Computed values

bare Cu(100) following chlorine adsorption, 1.0 × 10¹⁴ cm⁻² Cl added (1.01 nm² supercell) was studied in r2SCAN+rVV10 (remark: from a provisional projection), where its average ICOHP of the Cl-Cu bonds for added Cl coordinated to 4 Cu equals -0.91 eV and its mean BO(Cl–Cu) by ICOBI, added Cl bonded to 4 Cu equals 0.12.